Computed values

Mg₅Pd (P4/mmm, no. 123) by optB88-vdW (remark: doubtful: it relaxed to a cell whose proportions differ from the given one's by over 8%) → density of states within about 0.2 eV of the Fermi level 0.307 states/eV per atom
NaAgIn₂S₂Te₂ (C2, no. 5) by r²SCAN+D3(BJ)-ATM → hole mass (harmonic mean over directions) 0.398 m_e